Calculated properties

PBEsol on HSE06 geometries gives the point defect P$_{\mathrm{O}}$ in MgO (magnesium monoxide) (charge +2, spin 1/2, about C2 symmetry, nucleus: Mg with 5 O at 1.93 to 2.18 Å and 1 P at 2.41 Å, 2.41 Å from the atom with the most spin, mean of 2 alike) (remark: this charge is never the stable one) a quadrupole coupling eQVzz/h of ²⁵Mg of -4.51 MHz and a net spin on the atom (in its Voronoi cell) of 0.062 electrons.